First-principles data

In6P3As2Sb (space group P3m1) ((0001) plane strained biaxially by -1.5%) was studied in GGA-PBEsol, where its energy relative to the unstrained cell equals 4.712 meV/atom and its mean in-plane stress, positive in tension equals -1.834 GPa.
rhombohedral Sb (space group R-3m) ((0001) plane strained biaxially by -1%) was studied in GGA-PBE, where its energy relative to the unstrained cell equals 1.703 meV/atom and its mean in-plane stress, positive in tension equals -0.827 GPa.
hafnium titanium silicide (HfTiSi2) (space group P2_1/m) (under +2.25% shear between [010] and [100]) was studied in CHGNet 0.3.0 (machine-learned potential), where its energy relative to the unstrained cell equals 1.045 meV/atom and its shear stress equals 0.925 GPa.
Ag2K2SeTe (space group P4mm) (under biaxial strain of +2% in the (001) plane, other dimensions fixed) was studied in GGA-PBEsol, where its energy relative to the unstrained cell equals 3.183 meV/atom and its mean in-plane stress, positive in tension equals 1.173 GPa.